Computed values

SrEuAsI (R3m) by PET-OMat-S (machine-learned potential) → V/N 35.2 A^3/atom